Simulation summary

Formula; Symmetry; System; Theory; Remark; Result
Au₃SrGe; P4/nmm, #129; -; GAM; -; density of electronic states g(E) within roughly 0.2 eV on either side of the Fermi level 0.436 states/eV per atom
Ti₅Sb; Cmmm, #65; -; DFT (PBEsol); -; density of electronic states g(E) within roughly 0.2 eV on either side of the Fermi level 1.167 states/eV per atom
FeSe₄; C2/m, #12; on the lattice of RuSe4; TASK; doubtful: the average over energy may be far from the value at the Fermi level itself, and can even change the other way; density of electronic states g(E) within roughly 0.2 eV on either side of the Fermi level 0.206 states/eV per atom
ZnHg₂S₃; P-3m1, #164; -; r2SCAN meta-GGA; -; density of electronic states g(E) within roughly 0.2 eV on either side of the Fermi level 0.363 states/eV per atom
ZnAuNi₂; P4/mmm, #123; at 5 GPa; r2SCAN meta-GGA; -; "density of electronic states g(E) within roughly 0.2 eV on either side of the Fermi level 0.743 states/eV per atom; ⟨vF⟩ 3.182 10⁵ m/s; spin polarization near the Fermi level -69.07 %; maximum spin magnetic moment on a single atom 0.373 Bohr magnetons"
rhombohedral Bi; R-3m; +0.75% uniaxial strain along [11-20]; WC; doubtful: the k-mesh, or the interpolation on it, may be too coarse; density of electronic states g(E) within roughly 0.2 eV on either side of the Fermi level 0.122 states/eV per atom
Pt₃Ge; I4/mcm, #140; at 9 GPa; revTPSS; doubtful: the average over energy may be far from the value at the Fermi level itself, and can even change the other way; density of electronic states g(E) within roughly 0.2 eV on either side of the Fermi level 0.244 states/eV per atom
YGe₂; P6/mmm, #191; on the lattice of YSi2; r2SCAN meta-GGA; -; "density of electronic states g(E) within roughly 0.2 eV on either side of the Fermi level 0.536 states/eV per atom; ⟨vF⟩ 7.372 10⁵ m/s"
AlZn₄Zr₅; P4/mmm, #123; -; OFR2; -; density of electronic states g(E) within roughly 0.2 eV on either side of the Fermi level 0.646 states/eV per atom
AlRuMg₂; P6₃/mmc, #194; -; TM; -; density of electronic states g(E) within roughly 0.2 eV on either side of the Fermi level 0.495 states/eV per atom
PdCo3SiGe3; Cm; -0.8% biaxial strain in the (100) plane; r²SCAN+rVV10; -; "density of electronic states g(E) within roughly 0.2 eV on either side of the Fermi level 0.494 states/eV per atom; strain-induced change in total energy 1.091 meV per atom; direction-averaged in-plane stress σip (positive for tension) -1.767 GPa"
AlTi₄C₂Te; P-6m2, #187; -; r²SCAN+rVV10; -; density of electronic states g(E) within roughly 0.2 eV on either side of the Fermi level 0.301 states/eV per atom
1T-palladium diselenide; -; -; OFR2; -; "density of electronic states g(E) within roughly 0.2 eV on either side of the Fermi level 0.394 states/eV per atom; ⟨vF⟩ 5.277 10⁵ m/s"
AlNiPdHf; P-6m2, #187; -; DFT-LDA; -; density of electronic states g(E) within roughly 0.2 eV on either side of the Fermi level 0.601 states/eV per atom
TaS₂ (tantalum disulphide); R-3m, #166; -1% uniaxial strain along [11-20]; r²SCAN+D3(BJ); -; "density of electronic states g(E) within roughly 0.2 eV on either side of the Fermi level 0.489 states/eV per atom; ⟨vF⟩ 5.416 10⁵ m/s; strain-induced change in total energy 1.022 meV per atom; σ (uniaxial, tension positive) -1.647 GPa"
Sc2Ag2Cu2MgIn; P-4m2; on the lattice of Sc2Ag2Cu2InGa; HSE06 hybrid DFT; -; "density of electronic states g(E) within roughly 0.2 eV on either side of the Fermi level 0.442 states/eV per atom; G_VRH 37.76 GPa; polycrystalline Young's modulus (Hill) 101.0 GPa; elastic stiffness coefficient c11 166.2 GPa; elastic stiffness coefficient c12 51.18 GPa; elastic stiffness coefficient c13 92.76 GPa"